Calculated properties

RhSi [Pnma], B trapped at a vacancy of Si, B next to 6 Rh and 2 Si; DFT (r2SCAN); Bader charge of B: -0.02 e; Bader volume of B: 9.0 Å³
zinc-blende BN, complex of a H interstitial and a H interstitial, charge 0, atom: B with 4 N at 1.54 to 1.61 Å, 1.6 Å from the defect; DFT (r2SCAN); Bader charge of B (ground state): 2.19 e; change in the Bader charge of B (from the perfect crystal): 0.00 e
β-Si3N4(0001) with 6.0 NH2 and 6.0 NH per nm², B atom (bonded to 3 C, and to N of the surface) of intact adsorbed BMe3, coverage 0.67 per nm²; r2SCAN on r2SCAN+rVV10 geometries; Bader charge of B (ground state): 2.00 e; Bader charge of B (with the core hole, counting its charge): 0.34 e; adsorbate's gain of Bader electrons with the core hole (which overstates the charge transfer): 0.44
AlN [P63mc], cleavage through a sheet of B on Al sites in the (10-10) plane, wurtzite structure, 1.62 B per nm² or 1 per 4 primitive cells of the plane, neutral cell, cut between atomic planes 1.79 Å apart, with Al and N outermost on both sides, with B in the crystal before cleaving; DFT (r2SCAN); Bader charge of B: 2.16 e; shortest B-N distance: 1.666 Å; expansion normal to the sheet: -0.09 Å
bare (010) surface of NiSi (space group Pnma, b < a and b < c), B atom (in BF2; bonded to 2 F, and to Si of the surface) of reacted BF3 (split into BF2 (on Si) and F (on Si)), 0.89 nm⁻² coverage; r2SCAN on r2SCAN+rVV10 geometries (remark: the thin slab distorts; the surface is metastable, as it has a lower form; other products may be lower); Bader charge of B (ground state): 1.11 e; Bader charge of B (with the core hole, counting its charge): 0.76 e; adsorbate's gain of Bader electrons with the core hole (which overstates the charge transfer): 0.98
bare Si(100), with buckled dimers (p(2×2)), B atom (bonded to 3 H, and to 2 Si of the surface) of intact adsorbed BH3, coverage 0.85 per nm²; r2SCAN on r2SCAN+rVV10 geometries (remark: partly dissociated, with a bond stretched by over 18%); Bader charge of B (ground state): 0.87 e; Bader charge of B (with the core hole, counting its charge): -0.71 e; adsorbate's gain of Bader electrons with the core hole (which overstates the charge transfer): 0.80
O-covered Mo(110) (0.50 ML, threefold sites, 2×1), B atom (bonded to 4 H and B; 2.5 Å above the adsorbate-free surface's top heavy atom) of intact adsorbed B2H6, 0.89 nm⁻² coverage; r2SCAN on r2SCAN+rVV10 geometries (remark: at best metastable, as a reacted form is lower); Bader charge of B (ground state): 1.82 e; Bader charge of B (with the core hole, counting its charge): -0.20 e; adsorbate's gain of Bader electrons with the core hole (which overstates the charge transfer): 0.73
bare Cu(111), B atom (bonded to 3 Br, and to 3 Cu of the surface) of intact adsorbed BBr3, coverage 1.14 per nm²; r2SCAN on r2SCAN+rVV10 geometries (remark: at best metastable, as a reacted form is lower); Bader charge of B (ground state): 0.85 e; Bader charge of B (with the core hole, counting its charge): -0.24 e; adsorbate's gain of Bader electrons with the core hole (which overstates the charge transfer): 0.97
Ag [Fm-3m], boron interstitial at an intrinsic-type stacking fault with (111) fault plane; r2SCAN (VASP); Bader charge of B (on the lowest site in the fault): 0.0 e; shortest B-Ag distance (on the lowest site in the fault): 2.182 Å; Bader charge of B (far from the fault): 0.0 e; shortest B-Ag distance (far from the fault): 2.181 Å; relaxation volume (far from the fault): 11.1 Å³
dehydrated a-SiO₂ surface carrying free OH groups (1.4 per nm²) alongside strained, exposed Si atoms, B atom (bonded to 3 Cl, and to O of the surface) of intact adsorbed BCl3, 0.69 nm⁻² coverage; r2SCAN on r2SCAN+rVV10 geometries (remark: one small patch, and a learned potential made the glass; the surface is metastable, as it has a lower form; at best metastable, as a reacted form is lower); Bader charge of B (ground state): 2.11 e; Bader charge of B (with the core hole, counting its charge): 0.80 e; adsorbate's gain of Bader electrons with the core hole (which overstates the charge transfer): 0.32
Ir [Fm-3m], B interstitial at the (111) coherent twin boundary; DFT (r2SCAN); Bader charge of B (on the lowest site in the fault): 0.34 e; distance from B to its nearest atom (on the lowest site in the fault): 2.042 Å; Bader charge of B (far from the fault): 0.39 e; distance from B to its nearest atom (far from the fault): 2.055 Å; relaxation volume (far from the fault): 8.7 Å³
bare GaN(10-10), B atom (in BCl2; bonded to 2 Cl, and to N of the surface) of reacted BCl3 (split into BCl2 (on N) and Cl (on Ga)), coverage 1.01 per nm²; r2SCAN on r2SCAN+rVV10 geometries (remark: other products may be lower; less sure, as electrons probably drifted into a level that the hole pulls down); Bader charge of B (with the core hole, counting its charge): 0.90 e; adsorbate's gain of Bader electrons with the core hole (which overstates the charge transfer): 0.95